Computed values

BaSrSi2N4 [Cmc2_1]
functional: DFT-PBEsol
hole effective mass (harmonic mean over directions): 0.798 mₑ
alloy formation enthalpy from the Cmce parent compounds BaSiN2 and SrSiN2: 13.45 meV atom⁻¹

In2GaTe2Se [P3m1], neutral indium vacancy (V_In) (next to 6 Te), 24-atom supercell
functional: TPSS
N(E) within ~0.4 eV of EF: 0.375 states/eV per atom

Ag3Cd [Pnnm], (100) surface, 7.5 Å film
functional: DFT-PBEsol
N(E) within ~0.2 eV of EF: 0.367 states/eV per atom

Sb4SSe2Te3 [Cm]
functional: PBE+D3(BJ)
average interlayer distance d: 9.644 Å

WTiN2 (tungsten titanium nitride) [P-3m1], (10-10) slab, film 7.4 angstroms in thickness
functional: SevenNet-l3i5 (machine-learned potential)
specific surface energy: 1.7 J/m2

InAg3 [I4/mmm], (100) surface, 8.4 Å film
functional: DFT-PBE
remark: doubtful: the k-mesh, or the interpolation on it, may be too coarse
N(E) within ~0.2 eV of EF: 0.369 states/eV per atom

HfCuGe (hafnium copper germanide) [I4/mmm]
functional: DFT (LDA)
N(E) within ~0.2 eV of EF: 0.276 states/eV per atom

α-SnO [P4/nmm], freestanding sheet, 3L
functional: PBE+D3(BJ)
ionisation energy: 4.3 eV
expt.: SnO (P4/nmm): ionisation energy 4.65 eV (film, p-type, measured in air, photoelectron spectroscopy in air)

InGa3Al2N6 (indium gallium aluminum nitride) [P3m1], neutral gallium vacancy (V_Ga) (site 1 of 3), 36-atom supercell
functional: DFT-PBEsol
remark: doubtful: the moment doesn't fit the electron count, so bands are partly filled on this k-mesh
total magnetic moment per cell: 2.113 Bohr magnetons
maximum local spin moment: 0.501 Bohr magnetons

HfTiGe2Si2 [C2]
functional: PET-OMat-S (machine-learned potential)
softest optical mode frequency at q = 0 (negative if unstable): 114.4 cm-1

NbTi3O8 (niobium titanium oxide) [P2/m], neutral oxygen vacancy (V_O) (site 1 of 4), relative to the pure elements, supercell of 24 atoms
functional: SevenNet-0 (machine-learned potential)
formation enthalpy: 4.9 eV

Pb3Ge8Si3 [Cm]
functional: DFT-PBE
computed band gap Eg: 0.0 eV

WMo2 intermetallic [P-3m1], (10-10) slab, film 7.7 angstroms in thickness
functional: DFT-PBEsol
electron work function: 4.3 eV

Ge2SiH, freestanding sheet, F-terminated in place of the outermost H
functional: DFT-PBEsol
computed smallest direct gap: 0.593 eV

anti-CdI2-type Ta2C, neutral tantalum vacancy (V_Ta), carbon-rich, 27 atoms/cell
functional: PET-OMat-S (machine-learned potential)
formation enthalpy: 3.3 eV

ScSbSTe2, freestanding sheet
functional: DFT-PBE
remark: doubtful
ionisation energy: 4.5 eV

GaAl2As3 (gallium aluminum arsenide) [P3m1], neutral arsenic vacancy (V_As) (next to 3 Al and 1 Ga), +1% equibiaxial strain in (0001) ∥ cubic {111}, supercell size: 54 atoms
functional: DFT-PBEsol
remark: doubtful
total magnetic moment per cell: 0.500 Bohr magnetons
maximum local spin moment: 0.029 Bohr magnetons

2H-CdI2 [P-3m1], sheet, 4 layers
functional: PBE+D3(BJ)
cleavage energy Ecl: 0.2 J/m2

CdZnS2 (cadmium zinc sulfide) [P-4m2], neutral native sulfur interstitial (S_i), 32-atom supercell
functional: DFT (r2SCAN)
computed largest gap near EF: 1.621 eV
computed E_LUMO − E_HOMO: 1.621 eV

LiBiO3 [R-3]
functional: DFT (LDA)
remark: doubtful
hole effective mass (harmonic mean over directions): 2.522 mₑ

HfTaNbC3 (hafnium tantalum niobium carbide) [I4mm], (110) slab, film 4.5 angstroms in thickness
functional: DFT-PBE
electron work function: 3.2 eV

HfZr2CN2 [Imm2], (010) surface, 6.9 Å film
functional: PET-OMAD-S (machine-learned potential)
specific surface energy: 1.6 J/m2

Si2GeSn [P3m1], (11-20) surface, 4.1 Å film, hydrogen-capped
functional: HSEsol
ionisation energy: 5.9 eV

Cd3HgS2Se2 [Cm]
functional: DFT-PBE
atomic volume: 28 Å^3/atom

antifluorite Li2S [Fm-3m], (110) surface, 10.1 Å film
functional: RPBE
remark: doubtful: it includes the strain energy of another functional's geometry
specific surface energy: 0.5 J/m2

zinc-blende CdSe, (110) slab, film 4.3 angstroms in thickness
functional: PBEsol+D3(BJ)
electron affinity χ: 3.8 eV
expt.: CdSe (P63mc): electron affinity 4.95 eV (approximate value)

YCBr, freestanding sheet
functional: rSCAN
electron work function: 4.6 eV

PbCl2 (lead chloride), freestanding sheet
functional: DFT-PBEsol
unit cell dimension a: 4.278 Å
thickness between the outermost atoms: 3.000 Å

C [Fmmm], N substituting for C, 1 in 48
functional: SCAN
remark: doubtful: the moment doesn't fit the electron count, so bands are partly filled on this k-mesh
total magnetic moment per cell: 0.774 Bohr magnetons
maximum local spin moment: 0.124 Bohr magnetons

AgCrS2 (silver chromium sulfide) [R3m], (11-20) slab, film 7.1 angstroms in thickness
functional: DFT (r2SCAN)
maximum local spin moment: 3.076 Bohr magnetons

rock-salt InN [Fm-3m], (001) surface, 11.6 Å film
functional: r2SCAN+rVV10
remark: doubtful: it includes the strain energy of another functional's geometry
specific surface energy: 1.2 J/m2

NiFe intermetallic [C2/m], (001) slab, film 8.5 angstroms in thickness
functional: DFT (r2SCAN)
magnetic moment: 1.8 Bohr magnetons per atom